Compound, Case, Method, Change in the cell's dipole moment on adsorption (positive if its positive end points outward) [e Å], Change in work function on adsorption [eV], Zero-point correction to the adsorption energy [eV], "Harmonic entropy of adsorption (250 °C, 1 bar) [J/(mol K)]"
bare TiN(100), "dimethylbis(methylcyclopentadienyl)hafnium adsorbed, 1.78 nm² cell", r2SCAN+rVV10, 0.53, -0.55, 0.02, -196